DFT results

Within transition-state theory on RPBE//r2SCAN+rVV10, the etch step (*Si)2(*SiCl)SnCl + HCl(g) → (*Si)2SnCl2 + *SiHCl (HCl breaking the Sn-Si dimer bond; Sn in place of the reacting Si atom) on chlorine-passivated Si(100)-2×1 surface with one chlorine atom on each dimer atom (1.18 nm² cell) (remark: r2SCAN+rVV10 missed its lab check on barriers) is found to have a common logarithm of the rate in s⁻¹ per empty site for crossing the barrier from the gas at 1 Torr and 25 °C of -33.6, a common logarithm of the rate in s⁻¹ per empty site for crossing the barrier from the gas at 1 Torr and 250 °C of -18.0 and a common logarithm of the rate in s⁻¹ per empty site for crossing the barrier from the gas at 1 Torr and 600 °C of -9.6. Within transition-state theory on rev-vdW-DF2//r2SCAN+rVV10, the etch step (*O)SiF3 + HF(g) → *OH + SiF4(g) (HF breaking the last Si-O back bond; once the site has reacted with 2 HF) on amorphous SiO2 with an OH coverage of 4.1 nm⁻² (at a site where one Si atom starts bonded to F at 1.57, F at 1.57, F at 1.57, O at 1.59 Å, 1.45 nm² cell) (remark: r2SCAN+rVV10 missed its lab check on barriers; one patch of a glass that a learned potential made; one site of one small amorphous model; the surface is metastable, as it has a lower form) is found to have a log10 of the pseudo-first-order rate constant in s⁻¹ per free site, from the gas at 1 Torr and 250 °C of -4.1, a log10 of the pseudo-first-order rate constant in s⁻¹ per free site, from the gas at 1 Torr and 600 °C of -1.6, a log10 of the first-order rate constant in s⁻¹ for reaction of the adsorbed reactant at 25 °C of -10.4, a log10 of the first-order rate constant in s⁻¹ for reaction of the adsorbed reactant at 250 °C of -0.7 and a log10 of the first-order rate constant in s⁻¹ for reaction of the adsorbed reactant at 600 °C of 4.5.